DFT results

Pca2_1 Hf$_{0.5}$Zr$_{0.5}$O$_2$ (101) slab in vacuum (8 cation layers), P$_s$ along c, interleaved Hf and Zr atomic layers, double-sided HF adsorption, 1 per side per 37 Å² cell by r²SCAN+rVV10 (remark: not checked against measurements; it may have no barrier to the lower form; only metastable) → mean bond length of F coordinated to 1 cation, polarization-positive surface 1.95 Å, mean q$_{Bader}$ of F (1 cation neighbors) at the P⁺ face -0.74 e, average M–O_3c bond length on the positive polar face 2.12 Å, mean net Bader charge of O coordinated to 3 metal atoms at the positive polar face -1.30 e, ⟨d(M–OH)⟩ for μ_2-OH on the P+ face 2.20 Å, average Bader charge of OH coordinated to 2 cations on the positively polarized surface -0.69 e
cubic LuAl$_3$ (space group Pm$\bar{3}$m), v$_\text{Al}$–O$_\text{i}$ complex, in a hole beside the vacant site by LAK + defect scattering theory (remark: not checked against measurements; another form may be the real one) → residual resistivity per atomic percent in the dilute limit 18.4 μΩ cm per at.%
2H-WSe2 (P63/mmc) with Ru on 4.17% of the W sites (6.7×10²⁰ cm⁻³), bulk layered crystal, periodic array of neutral dopants, at the undoped r2SCAN+rVV10 lattice, site symmetry mm2, no spin-orbit coupling by LAK on r²SCAN+rVV10 geometries (remark: not checked against measurements; another form is close in energy, and other methods may prefer it) → energy shift of the top of the valence band on doping, with the cores of the host atoms lined up -0.112 eV, retained spectral weight at the valence band maximum (VBM) 81 %, VBM weight on Ru 4.7 %, doping-induced conduction band edge shift (aligned at the host cores) -0.066 eV, spectral weight P$_{Km}$(k) of the conduction band edge state 81 %, CBM weight on Ru 6.7 %
glassy In$_2$O$_3$, reaction In-O + HCl → In-Cl + H-O of one molecule with one In-O bond, one typical reaction site, bond length 2.24 Å, first shell of the attacked In: 6 O, of the leaving O: 4 In at 90°, 110° and 167° to the bond by PBE0-D3(BJ) on r²SCAN+rVV10 geometries (remark: a learned potential made the glass; the molecule falls apart with no barrier) → calculated E$_g$(Γ) of the product cell 2.96 eV
α-Ge, S$_\text{Ge}$–C$_\text{Ge}$ complex, at the measured lattice, charge +1, spin 1/2, about C3v symmetry, nucleus: Ge with 4 Ge at 2.45 Å, 7.49 Å from the atom with the most spin, mean of 3 alike by hybrid DFT (HSE06) (remark: the isotropic part lacks core polarization) → isotropic ⁷³Ge hyperfine constant -1.40 MHz, b(⁷³Ge) (hyperfine tensor with A∥ = a + 2b) -0.36 MHz
pristine Mo(110), loss peak (mostly the antisymmetric deformation of CH3 bonded to N) in the infrared difference spectrum (after less before, reacting groups only, field normal to the surface, 20 cm-1 line width) of the step NMe2* → NMe* + CH3* (earlier: NMe2 is adsorbed alone), cell area 1.1 nm² by r²SCAN+rVV10 (remark: not checked against measurements; the product may have lower forms) → IR intensity loss per cell (equivalent single line of the same peak height) 8.6 km/mol
reaction Ru(cyclo[CCHCHCHCHCH])(chd)* → Ru(chd)* + cyclo[CCHCHCHCHCH]* on Ru(0001) precovered with 7.5 CO per nm², 1.59 nm² cell, chd: 1,3-cyclohexadiene by harmonic transition-state theory on RPBE//rev-vdW-DF2 (remark: an adsorbate's ring lies on the surface, and has nearly left its metal) → log₁₀ of the forward rate constant k$_f$ (s⁻¹) at 200 °C 3.0, log₁₀ of the forward rate constant k$_f$ (s⁻¹) at 300 °C 4.7, log₁₀ of the forward rate constant k$_f$ (s⁻¹) at 400 °C 5.9
ZB InP, point defect Au$_\text{In}$, charge +1, spin 3/2, about Td symmetry, nucleus: Au with 4 P at 2.45 to 2.46 Å, part of the defect and with the most spin by r²SCAN on HSE06 geometries (remark: the ground state is unsure) → atomic spin population (Voronoi partitioning) 0.436 electrons